DFT results

Compound & Symmetry & Case & Method & Remark & Result & experiment \\
\hline
AgPdPtZn & I4/mmm, #139 & - & DFT (PBEsol) & - & softest optical mode frequency at q = 0 (negative if unstable) 90.34 1/cm & - \\
AgCsO4Os & I-4, #82 & - & r2SCAN+D3(BJ) & - & enthalpy of formation -0.99 eV per atom & - \\
BiGeTe3 & P-31m, #162 & - & rVV10 & - & calculated E_g 0.00 eV & - \\
Rh2NiAl & P4/mmm & - & r2SCAN meta-GGA & - & softest optical mode frequency at q = 0 (negative if unstable) 117.5 1/cm & - \\
AuC2GaNb4 & P-6m2, #187 & - & PET-MAD-S 1.6 (machine-learned potential) & - & cell volume per atom 14.7 Å^3/atom & - \\
Cd2MnS3 & P63mc, #186 & - & vdW-DF-cx & not the ground state & harmonic mean of the directional hole effective masses 0.552 m_e; highest spin magnetic moment among all atomic sites 4.636 μB & - \\
RbSrCO3F & P-6m2 & +1% biaxial strain in the (10-10) plane & HSE06 hybrid DFT & - & calculated direct gap E_g,dir 5.915 eV & - \\
HfN & P-62m, #189 & - & r2SCAN meta-GGA & doubtful & enthalpy of formation -1.64 eV per atom & HfN (cubic, Fm-3m): formation enthalpy -88.24 kcal/mol \\
YSnN2 & R-3m & - & DFT (PBEsol) & - & enthalpy of formation -0.57 eV per atom & - \\
L12 Ir3Ta & - & - & HSE06 hybrid DFT & - & softest optical mode frequency at q = 0 (negative if unstable) 127.7 1/cm & - \\
A-type Y2O3 & P-3m1 & at 8 GPa & QSGW & - & calculated E_g 7.21 eV & Y2O3 (Ia-3) at ambient pressure: band gap 5.6 eV (approximate) \\
Al2OY4 & I4/mmm, #139 & - & MACE-MPA-0 (machine-learned potential) & - & single-crystal elastic constant C44 15.73 GPa; Hill-averaged Poisson ratio 0.300; speed of sound (longitudinal, polycrystalline) 4.944 km s⁻¹; v_t (polycrystal) 2.645 km s⁻¹; Debye temperature from elastic constants 304.0 K & - \\